First-principles data

AgMoFr2I6 in Fm-3m / r2SCAN meta-GGA / volume 40.7 Å³ per atom
Pb4SSe2Te in P2/m, +1.6% biaxial strain in the (001) plane / GFN1-xTB (tight binding) / volume 26.5 Å³ per atom
Cd4HgSSe4 in R3m, on the lattice of HgZn4SSe4 / HSE06 hybrid DFT / calculated band gap 1.26 eV
gallium monochloride in Cmcm / PET-OMat-S+D3(BJ) (machine-learned potential) (remark: doubtful: it relaxed to a cell whose proportions differ from the given one's by over 8%; without LO-TO splitting) / highest zone-center phonon frequency 317 cm⁻¹
MgCuCaSi2 in I-4m2, on the lattice of CaAgMgSi2 / HSE06 hybrid DFT / density of states within about 0.2 eV of the Fermi level 0.170 states/eV per atom
AlAgCu2 in P2/m, on the lattice of NiAgCu2 / r2SCAN meta-GGA / resistivity at 300 K 4.8 μΩ cm
zinc-blende ZnS in F-43m, -2% biaxial strain in the (111) plane / HSE06 hybrid DFT / calculated smallest direct gap 3.431 eV [measured: unstrained ZnS (sphalerite, F-43m): band gap 3.6 eV (at Γ)]
CsHF in C2/m, +1.5% uniaxial strain along [100], other dimensions held / DFT (PBEsol) / static dielectric constant 7.0
HfVTi2N4 in I4/mmm / DFT (PBEsol) (remark: not the ground state; doubtful) / elastic constant C33 642.8 GPa / elastic constant C44 136.0 GPa / Poisson's ratio (Hill average) 0.253 / longitudinal speed of sound in a polycrystal 8.072 km/s / transverse speed of sound in a polycrystal 4.641 km/s / elastic Debye temperature 719.4 K
B2NP in P-4m2, +1.2% biaxial strain in the (110) plane / r2SCAN meta-GGA / strain normal to the (110) plane -0.506 %
GaCu2Rh in P4/mmm / DFT-LDA / volume 12.2 Å³ per atom
PtZrHfS6 in P3m1, +1.5% biaxial strain in the (0001) plane / rVV10 (remark: without LO-TO splitting) / highest zone-center phonon frequency 324 cm⁻¹
AlIn3SbP3 in Pm / r2SCAN meta-GGA / mean electron effective mass 0.12 electron masses
cesium hexafluoroosmate(V) in R-3, -3% uniaxial strain along [1-100] / HSE06 hybrid DFT (remark: doubtful: two programs disagree under PBEsol) / shortest distance from Cs to its first shell of neighbours 3.096 Å / longest distance from Cs to its first shell of neighbours 3.414 Å
CsKAgSb in P21/m, -2.4% biaxial strain in the (001) plane / HSE06 hybrid DFT / volume 38.1 Å³ per atom
PbIn in P4/mmm / r2SCAN meta-GGA / lowest optical phonon at the zone centre (negative if imaginary) 43.26 cm⁻¹
SrAl2P2 in R-3m, on the lattice of SrIn2P2 / r2SCAN meta-GGA (remark: without LO-TO splitting) / highest zone-center phonon frequency 389 cm⁻¹
MnCd4Se2Te3 in Imm2 / DFT (PBEsol) (remark: not the ground state) / net magnetic moment 0.50 μB per atom
Pt2Pd3Mg in P-3m1 / DFT (PBEsol) / volume 15.0 Å³ per atom
Ag3SbO4 in P-43n / HISS / bulk modulus 74 GPa
CuAg2SiS4 in I-4 / DFT-LDA / density of states within about 0.2 eV of the Fermi level 0.716 states/eV per atom
Te4As3PI4 in P3m1, +2.4% uniaxial strain along [1-100] / PET-OMat-S+D3(BJ) (machine-learned potential) / volume 31.5 Å³ per atom
Cu3YP in I4mm / r2SCAN meta-GGA / elastic constant C33 159.6 GPa / elastic constant C44 61.74 GPa / Poisson's ratio (Hill average) 0.322 / longitudinal speed of sound in a polycrystal 5.296 km/s / transverse speed of sound in a polycrystal 2.714 km/s / elastic Debye temperature 365.4 K
PtTe5 in P2/m / r2SCAN meta-GGA / lattice constant a 5.211 Å / lattice constant b 4.130 Å / lattice constant c 8.396 Å / density 7.657 g/cm³ / mean distance to the nearest neighbour 2.776 Å / mean distance from Pt to its 6 nearest neighbours 2.727 Å